DFT results

- Na₃Y₂RhO₆ in C2/m: DFT-r2SCAN DOS effective mass m_d* of the conduction band 4.2 mₑ, effective density of states in the conduction band at 300 K 2.1e+20 cm^-3, energy separation between the two lowest conduction bands 0.06 eV, m_h* 6.7 mₑ, hole density-of-states effective mass 15 mₑ, N_V (300 K) 1.4e+21 cm^-3
- Fe₁₇InO₂₄ in Imm2: r2SCAN+U magnetic moment 0.69 μB per atom